DFT results

crystal, theory, enthalpy of bond dissociation at 298 K [kJ/mol], ΔG_rxn at 298 K and 1 bar [kJ/mol], ΔG_rxn at 500 K and 1 bar [kJ/mol], ΔG_rxn at 700 K and 1 bar [kJ/mol]
the gas-phase reaction WBr4 → WBr3 + Br, ωB97M-V//PBE0-D3(BJ), 295.6, 254, 224, 193